First-principles data

We ran r2SCAN+rVV10 with dielectric-dependent hybrid r2SCAN band edges on tetragonal AgAlSe₂ (110) covered by chalcopyrite MgGeP₂ (110), coincidence cell 2 (remark: this method missed its lab check) and found that its barrier height for holes going from MgGeP₂ to AgAlSe₂ is 0.50 eV and its barrier height for electrons going from AgAlSe₂ to MgGeP₂ is -0.02 eV. We ran r2SCAN+rVV10 on Pnma NiSi(001) on P21/c MoO2(10-1) and found that its work of separation W_sep is 2.37 J/m^2, its minimum interfacial distance is 1.66 angstrom and its work function of NiSi minus that of MoO₂ is -0.21 eV.